mBEEF predicts that LiRuO3(0 0 1) (P2_1/m) (14.2 Å film) has a work function of 6.31 eV. r2SCAN gives SrLaBiZrO6 (R3) (remark: doubtful: two programs disagree under PBEsol) an average electron effective mass of 0.96 m_0.